First-principles data

According to transition-state theory with Eckart tunneling on ωB97M-V//ωB97X-D3(BJ), the gas-phase reaction HfCl4 + SiH3OSiOSiH3 → Hf(SiCl(OSiH3)2)Cl3 (second reactant: a molecular model of a twofold Si, which is a silylene; surface modeled: silica) (remark: not checked against measurements; overstated, as the saddle lies below the reactants) has a log₁₀[k_∞(100 °C)/(cm³ molec⁻¹ s⁻¹)] of -11.4, a log₁₀[k_∞(200 °C)/(cm³ molec⁻¹ s⁻¹)] of -12.3, a log₁₀[k_∞(300 °C)/(cm³ molec⁻¹ s⁻¹)] of -12.8 and a log₁₀[k_∞(400 °C)/(cm³ molec⁻¹ s⁻¹)] of -13.2.

At the transition-state theory with Eckart tunneling on ωB97M-V//ωB97X-D3(BJ) level, the gas-phase ligand exchange WF6 + SiH2Cl2 → WHF5 + SiHCl2F (remark: not checked against measurements) shows a log₁₀[k_∞(100 °C)/(cm³ molec⁻¹ s⁻¹)] of -29.5, a log₁₀[k_∞(200 °C)/(cm³ molec⁻¹ s⁻¹)] of -26.4, a log₁₀[k_∞(300 °C)/(cm³ molec⁻¹ s⁻¹)] of -24.3 and a log₁₀[k_∞(400 °C)/(cm³ molec⁻¹ s⁻¹)] of -22.8.

At the transition-state theory with Eckart tunneling on PW6B95-D3(BJ)//ωB97X-D3(BJ) level, MoBr4 + Si2H6 → MoHBr3 + SiH3SiH2Br (gas-phase ligand exchange) (remark: not checked against measurements) shows a log₁₀[k_∞(100 °C)/(cm³ molec⁻¹ s⁻¹)] of -25.6, a log₁₀[k_∞(200 °C)/(cm³ molec⁻¹ s⁻¹)] of -23.1, a log₁₀[k_∞(300 °C)/(cm³ molec⁻¹ s⁻¹)] of -21.4 and a log₁₀[k_∞(400 °C)/(cm³ molec⁻¹ s⁻¹)] of -20.2.

At the transition-state theory with Eckart tunneling on PW6B95-D3(BJ)//ωB97X-D3(BJ) level, the gas-phase oxidative addition IrCl(CO)2 + HCl → IrHCl2(CO)2 (remark: the same calculation in ωB97M-V missed its lab check on rates; overstated, as the saddle lies below the reactants; may be far slower at low pressure) shows a log₁₀[k_∞(100 °C)/(cm³ molec⁻¹ s⁻¹)] of -10.6, a log₁₀[k_∞(200 °C)/(cm³ molec⁻¹ s⁻¹)] of -11.2, a log₁₀[k_∞(300 °C)/(cm³ molec⁻¹ s⁻¹)] of -11.5 and a log₁₀[k_∞(400 °C)/(cm³ molec⁻¹ s⁻¹)] of -11.7.